{"compound": "pristine anatase TiO₂(101)", "system": "C atom (in C2H6N; bonded to 3 H and N; one of 2 alike) of the adsorbed product of the step SiMe3(NMe2) → SiMe3* + NMe2*, coverage 0.86 × 10¹⁴ cm⁻²", "method": "PBEsol ΔSCF on r2SCAN+rVV10 geometries", "remark": "not checked against measurements; the product may have lower forms", "ΔEB(C 1s) relative to C bound to one N and 3 H in gaseous (CH3)3SiN(CH3)2 [eV]": -0.64}
{"compound": "hydroxylated monoclinic ZrO2(-111), with 4.5 bridging OH per nm²", "system": "reaction (O)2Zr(NEtMe)2* + H2O → (O)2Zr(NEtMe)(OH)* + HNEtMe (co-reactant's ligand exchange; following O-H* + Zr(NEtMe)4 → O-Zr(NEtMe)3* + HNEtMe and then O-H* + O-Zr(NEtMe)3* → (O)2Zr(NEtMe)2* + HNEtMe; the grafted Zr is bonded to four O of the surface), 1.33 nm² cell", "method": "r2SCAN+rVV10", "remark": "not checked against measurements; the reference surface relaxed to a lower form", "energy of adsorption before reaction, with negative values for bound states [eV]": -1.43, "reaction energy from separated reactants to separated products [eV]": 0.66, "best-site reaction energy including product desorption, from separated reactants to separated products (best of the sites found) [eV]": -0.44, "energy of the adsorbed products relative to the separated reactants, before desorption [eV]": -1.32, "desorption energy of the gaseous product [eV]": 1.98}